Calculated properties

TiN(100) (clean surface), reaction Mo(PhEt)2 → C16H19Mo* + H* (by C-H scission, on the surface's metal atoms; Mo(PhEt)2 = bis(ethylbenzene)molybdenum) at a full inhibitor layer of pyridine (bound by pyridine → C5H4N* + ½ H2; 4.5 per nm²), 1.78 nm² cell
functional: r²SCAN+rVV10
remark: not checked against measurements; its electronic state is in doubt; other bonds change too; the inhibitors move aside, over an unknown barrier
activation energy E<sub>a</sub> referenced to the adsorbed state: 2.67 eV

(2×1)-reconstructed Si<sub>0.25</sub>Ge<sub>0.75</sub>(001) surface terminated with hydrogen except at the reaction site, gain peak (mostly the symmetric Ge-H stretch of GeH3 bonded to Si) in the infrared difference spectrum (after less before, reacting groups only, field normal to the surface, 20 cm-1 line width) of the step Ge2H6(g) → GeH3* + GeH3* (at the two atoms of one dimer (bare Si and bare Si)), 2.5 nm² cell
functional: r²SCAN+rVV10
remark: not checked against measurements; this method's intensities are noisy on Si and Ge, and weak ones by twofold or more; the product may have lower forms
IR intensity gained per cell (single-line equivalent at equal height): 60 km/mol

HfZrO<sub>4</sub> (Pc), platinum substituting for hafnium, net spin 0 μB at charge -2 and 1 μB at charge -3, in a metastable form at charge -3
functional: r²SCAN
remark: one charge is never the lowest (negative U); the host also self-traps holes; such barriers missed their lab check, and real ones can be far lower
hole capture barrier E<sub>b</sub> (classical, CCD, initial charge state q = -3): 1.55 eV

sinoite (Si<sub>2</sub>N<sub>2</sub>O), hydrogen interstitial defect, net spin 0 μB at charge +1 and 1 μB at charge 0
functional: HISS
remark: a lower electronic state was found; one charge is never the lowest (negative U); one vibration describes it poorly; such values missed their lab check
Huang-Rhys parameter for charge state +1, from the relaxed geometry of charge state 0: 17
effective mode energy in charge state +1, one-dimensional +1/0 configuration coordinate: 354 meV
effective mode energy in charge state 0, one-dimensional +1/0 configuration coordinate: 63 meV

hydroxylated monoclinic HfO2(-111), with 2.3 terminal OH and 2.3 bridging OH per nm², C atom (bonded to 3 H and C; one of 3 alike) of intact adsorbed GaEt3, coverage 0.76 per nm²
functional: HSE06 ΔSCF on r²SCAN+rVV10 geometries
remark: its lab check passed, but had no case like this
E<sub>B</sub>(C 1s) (adsorbate-free surface E<sub>vac</sub> = 0, calibrated to one experimental line): 289.45 eV

the gas-phase reaction SiH3(nBu) → SiH3 + nBu
functional: a collision-limit estimate on r²SCAN-D4//PBE0-D3(BJ)
remark: not checked against measurements
log10 of an upper bound on the high-pressure rate constant in s⁻¹ at 200 °C: -16.4
log10 of an upper bound on the high-pressure rate constant in s⁻¹ at 300 °C: -10.2
log10 of an upper bound on the high-pressure rate constant in s⁻¹ at 400 °C: -5.8

B-substituted wurtzite AlN (8.33% cation-site substitution), (0001) film at +2% biaxial strain, one quasi-random Al44B4N48 cell
functional: r²SCAN
remark: not checked against measurements
lattice constant a: 3.126 angstrom
c: 4.855 angstrom

gas-phase reaction B(NEtMe)3 → B(NHMe)(NEtMe)2 + C2H4
functional: r²SCAN-D4//PBE0-D3(BJ)
remark: not checked against measurements
ΔH‡ (298 K), one step: 282.1 kJ/mol

gas-phase dissociative electron attachment e⁻ + PCl2(OiPr) → PCl(OiPr) + Cl⁻
functional: CCSD(T)//ωB97X-D3(BJ)
remark: not checked against measurements
reaction threshold energy from thermochemistry at 0 K: 0.03 eV

clean Si(100)-p(2×2) with buckled dimers, surface Si atom (bonded to H and 3 Si; 0.2 Å below the adsorbate-free surface's top heavy atom) beside reacted SiH4 (split into SiH3 (on Si) and H (on Si)), coverage 0.85 per nm²
functional: HSE06 ΔSCF on r²SCAN+rVV10 geometries
remark: its lab check passed, but had no case like this; other products may be lower
E<sub>B</sub>(Si 2p3/2) (adsorbate-free surface E<sub>vac</sub> = 0, calibrated to one experimental line): 104.19 eV
binding energy offset of the silicon 2p3/2 photoemission peak from the substrate's own peak: -0.10 eV

amorphous In-Ga-Zn oxide (In:Ga:Zn = 4:2:3), In atom (bonded to 6 O at 2.11 to 2.37 Å), defect-free, quenched sample 3
functional: LAK on r²SCAN geometries
remark: such values missed their lab check, which had only other elements; a learned potential made the glass
C_Q (e²qQ/h) of ¹¹⁵In: -157 MHz

rhombohedral InGaZnO<sub>4</sub> (R3m) with Sn substituting for 25% of the Ga (3.1×10²¹ dopants per cm³), crystal with Ga and Zn in separate layers, periodic array of neutral dopants, at the undoped r2SCAN lattice, no spin-orbit coupling
functional: TASK on r²SCAN geometries
remark: not checked against measurements
ΔE<sub>VBM</sub> (doped minus undoped, host cores aligned): -0.077 eV
Bloch spectral weight of the VB edge: 97 %
atom-projected weight of Sn at the valence band edge E<sub>V</sub>: 0.2 %
conduction-band shift ΔE<sub>c</sub> relative to the undoped crystal, aligned at the host cores: -0.538 eV
unfolded weight at the conduction band edge E<sub>c</sub>: 95 %
Sn share of the CB edge: 12 %

ClF<sub>3</sub> on a Ge(100)-(2×1) slab whose dimer atoms each carry one Cl, coverage 0.78 per nm², reacted: split into Cl (on Ge) and 3 × F (on Ge), 3 Cl-F bonds opened
functional: r²SCAN+rVV10
remark: not checked against measurements; other products may be lower
reactive chemisorption energy, gas-phase reference (negative = exothermic): -7.73 eV

gas-phase reaction Cu(Me-amd) → Cu + Me-amd, Me-amd: N,N'-dimethylacetamidinate
functional: RPBE//PBE0-D3(BJ)
remark: not checked against measurements
298 K enthalpy of reaction: 206.0 kJ/mol

InGaZnO<sub>4</sub> quenched into the amorphous state at 270 K ps⁻¹, Ga atom (bonded to 4 O; 3.14 Å from the defect) at interstitial H (charge -1; as H on metal; nearest metals Ga at 1.7 Å, In at 2.0 Å, In at 2.7 Å, Ga at 3.1 Å and Ga at 3.1 Å)
functional: LAK on r²SCAN geometries
remark: such values missed their lab check; a learned potential made the glass; usually not the lowest form at this charge
NQCC C_Q for Ga-71: 15.7 MHz

amorphous ternary oxide containing indium and gallium in a mole ratio of 2 to 1, O atom (bonded to 1 In and 2 Ga; to 1 In and 3 Ga without the defect; 3.64 Å from the defect) at interstitial H (charge -1; as a hydroxyl; nearest metals In at 2.4 Å, In at 2.5 Å, In at 2.6 Å, Ga at 2.8 Å and In at 3.1 Å)
functional: r²SCAN
remark: not checked against measurements; a learned potential made the glass; the structure isn't a minimum in HSE06; it may ionize in a larger cell; metals trap two of the electrons, and in HSE06 such forms are almost never as stable as charge +1; without the cell's charged background, about 0.2 eV higher per unit of positive charge; with the core hole its sign may differ
O 1s BE shift (initial state only) vs. mean O BE of the defect-free film: -0.37 eV
initial-state contribution to the O 1s binding energy shift, referenced to the same atom with no defect present: -0.23 eV